Computed values

Within HSE06, Mn1 O1 (I-4m2, no. 119) is found to have a largest atomic moment of 4.00 μB, a magnetisation of 0.00 T and a lead of parallel spins over the best other order of -207 meV per magnetic atom. When Mn1 O1 (Fm-3m) is measured, the ordered moment is 4.79 μB (for Mn). Within r²SCAN, Ge5 Sc2 (Pmm2, no. 25) is found to have a volume of 20.7 Å³/atom. Within r²SCAN+rVV10, Se3 W1 (P1, no. 1) is found to have a density of 7.71 g/cm³, an energy above competing phases of 18 meV/atom and a cohesive energy of 4.57 eV/atom. Bi2 O7 W1 (I4mm, no. 107) was studied in r²SCAN+rVV10, where its magnetic moment equals 0.00 μB/atom. Within r²SCAN, Cd4 F5 P2 Rb3 (I4/mmm, no. 139) is found to have a shear modulus of 29 GPa and a Young's modulus of 75 GPa. Mo3 N4 (Cmcm, no. 63) was studied in r²SCAN, where its magnetic moment equals 0.00 μB/atom. Within HSE06, Ag1 Cu1 Ga2 Se4 (I-4, no. 82) is found to have a calculated least direct gap of 1.31 eV. Within r²SCAN, Nd3 Pr1(112) (I4/mmm, no. 139) is found to have a work function of 3.18 eV.